Computed values

When Ta2HfSnSe8 (C2/m) is calculated with rVV10 (remark: doubtful: the cell and its end members may not have kept one structure), the energy of mixing ΔE_mix (reference states: TaSnSe4 and TaHfSe4, both in space group P2/m) is 11.61 meV/atom.

We ran r2SCAN meta-GGA on Mg2ZnCd3Se3Te3 (Cm) and found that its density is 4.925 g cm⁻³, its mean distance to the closest neighbouring atom is 2.638 angstrom, its length of lattice vector a is 7.601 angstrom, its length of lattice vector b is 13.17 angstrom, its c-axis lattice parameter is 7.646 angstrom and its β (conventional cell) is 109.4 deg.